At the B3LYP-D4/C-PCM with 12 explicit outer waters level, [Zr(NCS)(OH)3(H2O)2] in aqueous solution (octahedral, singlet, ligand bound by 1 N; ligand, in any protonation state: thiocyanate) shows a mean bond length from Zr to the ligand's N of 2.239 Å, a mean bond length from Zr to hydroxide of 2.012 Å, a mean bond length from Zr to water of 2.316 Å, a number of hydrogen bonds donated to the outer waters of 6 and a number of hydrogen bonds accepted from the outer waters of 5.